La–Ti co-doped polar o-phase ZrO2 (Pca2_1) with La on 6.25% and Ti on 3.12% of cation sites, compensated by vacancies on 1.56% of O sites, all stresses relaxed to zero, one SQS model Zr29La2TiO63, homogeneous (not domain-wall) switching with polar and spacer layers swapped / r2SCAN+rVV10 / V‡ per cation site 34.48 Å3 / calculated electronic band gap (at the transition state) 3.61 eV
the gas-phase dissociation WCl4(NH2) → WCl4 + NH2 / r2SCAN-D4//ωB97X-D3(BJ) (remark: not checked against measurements) / bond dissociation energy at 0 K 3.11 eV
OH-terminated α-cristobalite SiO2(101), 4.9 single SiOH/nm², reaction O-GaEt2* → O-GaHEt* + CH2=CH2 (β-hydride elimination; following O-H* + GaEt3 → O-GaEt2* + C2H6; the grafted Ga is bonded to one O and one OH of the surface), cell cross-section 1.63 nm² parallel to the surface / r2SCAN+rVV10 (remark: not checked against measurements) / reaction energy including product desorption 1.88 eV / reaction energy to infinitely separated products (best site among those sampled) 1.43 eV / ΔE_rxn (adsorbed products, before desorption) 1.34 eV / desorption energy E_des (gaseous product) 0.54 eV
β-Ga2O3 (C2/m, no. 12), Ir-for-Ga substitution, 4i lattice site, nearest-neighbour shell of 6 O atoms, mean separation 2.00 Å / G0W0@r2SCAN + r2SCAN relaxation energies (remark: spin-orbit coupling matters here, and is left out; less sure for a partly filled d or f shell; the host's gap may be too narrow; not converged with the cell's size; not checked against measurements) / (+/0) level relative to the valence band maximum 2.66 eV [measured: Ga2O3 (C2/m): defect level below the conduction band 2.25 eV (single crystal, for Ir, deep donor, Ir3+/Ir4+, Ga(II) site, optical threshold, photoinduced IR absorption)]
gas-phase reaction TiCl2(OiPr)2 → TiCl(OiPr)2 + Cl / r2SCAN-D4//PBE0-D3(BJ) / bond dissociation energy at 298 K (as an enthalpy) 434.2 kJ/mol
dissociative attachment of a free electron to SbClBr2 (gas phase, products SbClBr⁻ and Br) / ωB97M-V//ωB97X-D3(BJ) (remark: not checked against measurements; a ground state's spin is unsure) / thermodynamic threshold energy at 0 K 0.78 eV
InF3 (01-12) surface, reaction In(OCH3)2* + F* → In vacancy + InF(OCH3)2(g) at a top In atom (originally bonded to 6 F), simulation cell with a 1.17 nm² cross-section parallel to the surface / ωB97M-V//r2SCAN+rVV10 (remark: not checked against measurements) / desorption energy of the etching product 5.23 eV
alpha-Al2O3 (R-3c, no. 167), Be-for-Al substitution, ground-state configuration in each charge state / HSE06 (remark: the supercell may bias an open shell's anisotropy; not checked against measurements) / Fermi level above EV at which the stable charge state changes between +1 and 0, for a hydrostatic volume change of -1.5% 0.802 eV / Fermi level above EV at which the stable charge state changes between +1 and 0, for a hydrostatic volume change of +1.5% 0.860 eV / defect level E(+1/0) − Ev, (001) biaxial strain of -2% 0.734 eV / defect level E(+1/0) − Ev, (001) biaxial strain of +2% 0.739 eV / (+1/0) charge transition level above the VBM at -1% strain under uniaxial stress along [100], most favorable defect orientation 0.809 eV / (+1/0) charge transition level above the VBM at +1% strain under uniaxial stress along [100], most favorable defect orientation 0.811 eV